Simulation summary

Formula, Method, Remark, Result
"glassy SiLaOxNy (Si:La = 83:17, O:N = 80:20)", HSE06, a learned potential made the glass, calculated band gap (tail states included) 4.580 eV
glassy Zn₀.₇₃Hf₀.₁₉In₀.₀₈O₁.₂₃, r2SCAN+rVV10, a learned potential made the glass, phonon heat capacity Cv(100 K) in the harmonic approximation 0.192 kJ/(kg K); phonon heat capacity Cv(150 K) in the harmonic approximation 0.271 kJ/(kg K); phonon heat capacity Cv(200 K) in the harmonic approximation 0.330 kJ/(kg K); phonon heat capacity Cv(250 K) in the harmonic approximation 0.373 kJ/(kg K); phonon heat capacity Cv(300 K) in the harmonic approximation 0.403 kJ/(kg K); phonon heat capacity Cv(400 K) in the harmonic approximation 0.440 kJ/(kg K)
glassy La₀.₆₁Zr₀.₃₉O₁.₆₉₅, r2SCAN+rVV10, a learned potential made the glass, dens. 6.05 g/cc
amorphous Ti72Nb28 oxide, r2SCAN+rVV10, a learned potential made the glass; this method failed its lab check; its conductivities tend to be low, Allen-Feldman thermal conductivity at room temperature 1.03 W/(m·K); coefficient of thermal diffusivity at room temperature 0.416 mm²/s
melt-quenched amorphous Co₀.₇₅Mo₀.₁₃B₀.₁₂, r2SCAN, a learned potential made the glass, mass density ρm 8.857 g/cc; ⟨CN⟩ 12.37; mean bond distance 2.493 Å; ΔE_form 0.127 eV atom⁻¹
melt-quenched amorphous Co₀.₆Y₀.₂₂Fe₀.₁₈, r2SCAN, a learned potential made the glass, phonon heat capacity Cv(500 K) in the harmonic approximation 0.375 kJ/(kg K); phonon heat capacity Cv(600 K) in the harmonic approximation 0.378 kJ/(kg K)
"glassy Si–N (45 at.% Si and 55 at.% N, mass density 2.805 g cm⁻³)", r2SCAN+rVV10, a learned potential made the glass, optical dielectric constant 4.57; εs 9.15
glassy Ge₀.₁₅Te₀.₂₉Se₀.₁₆S₀.₄, r2SCAN+rVV10, a learned potential made the glass, dens. 4.03 g/cc
glassy Zr₀.₄₃Ti₀.₃₈Nb₀.₁₉O₂.₀₉₅, r2SCAN+rVV10, a learned potential made the glass, phonon heat capacity Cv(100 K) in the harmonic approximation 0.198 kJ/(kg K); phonon heat capacity Cv(150 K) in the harmonic approximation 0.315 kJ/(kg K); phonon heat capacity Cv(200 K) in the harmonic approximation 0.407 kJ/(kg K); phonon heat capacity Cv(250 K) in the harmonic approximation 0.476 kJ/(kg K); phonon heat capacity Cv(300 K) in the harmonic approximation 0.527 kJ/(kg K); phonon heat capacity Cv(400 K) in the harmonic approximation 0.592 kJ/(kg K)
glassy Hf₀.₆₄Ti₀.₂₁Al₀.₁₅O₁.₉₂₅, r2SCAN+rVV10, a learned potential made the glass, mass density ρm 7.560 g/cc; Young's modulus E 146.888 GPa; average coordination number of the cations 5.913; mean bond distance 2.035 Å; ΔE_form -3.567 eV atom⁻¹
amorphous Ge25As14Te33Se28, r2SCAN+rVV10, a learned potential made the glass, optical dielectric constant 10.7; εs 16.5
glassy In₀.₇₅Ga₀.₂₅Ox, r2SCAN+rVV10, a learned potential made the glass; this method failed its lab check; its conductivities tend to be low, κAF at 100 K 0.451 W/(m·K); κAF at 150 K 0.590 W/(m·K); κAF at 200 K 0.685 W/(m·K); κAF at 250 K 0.750 W/(m·K); κAF at 400 K 0.848 W/(m·K); κAF at 500 K 0.876 W/(m·K)